{"compound": "bond scission of adsorbed CH3CH2CH2 that gives CH3CHCH2* and H* on iridium (100)", "method": "optB88-vdW//rev-vdW-DF2", "remark": "the same calculation in rev-vdW-DF2 missed its lab check", "activation barrier from the adsorbed reactant [eV]": 0.28}